First-principles data

According to SOGGA, In2Te (C2/m) (-4.5% biaxial strain in the (001) plane, other dimensions held) has an electronic density of states near the Fermi level (within about 0.2 eV) of 0.344 states/eV per atom, a total energy per atom referenced to zero strain of 35.51 meV/atom and a mean in-plane stress (negative in compression) of -4.742 GPa.
According to r²SCAN+rVV10, orthorhombic Zr$_{4}$C$_{3}$O (No. 65) has a cell volume per atom of 12.8 Å³ per atom.
At the OFR2 level, tetragonal MgHgC$_{4}$N$_{4}$S$_{4}$ (No. 82) (remark: doubtful: it relaxed to a cell whose proportions differ from the given one's by over 8%) shows a hole effective mass (harmonic mean over directions) of 3.216 m₀.
At the rVV10 level, tetragonal TiNbMoZn (No. 99) shows an enthalpy of formation of -0.13 eV/atom.
According to HSE06, hexagonal CsPbCO$_{3}$F (No. 187) (ε$_{biax}$ = +1% in the (0001) plane) has a calculated lowest direct band-gap energy E$_{dir}$ of 5.117 eV, a total energy per atom referenced to zero strain of 0.984 meV/atom and a mean in-plane stress (negative in compression) of 0.848 GPa.
At the HSE06 level, CsAgAlF6 (C2) shows an enthalpy of formation of -2.62 eV/atom.
At the r²SCAN+rVV10 level, trigonal NbSnSeTe$_{3}$ (No. 156) (remark: doubtful: two programs disagree under rVV10) shows an electronic density of states near the Fermi level (within about 0.2 eV) of 0.780 states/eV per atom.
According to PBEsol, AgAlSe2 (P42/m) has an energy relative to the P$\bar{4}$m2 phase of 36.99 meV/atom.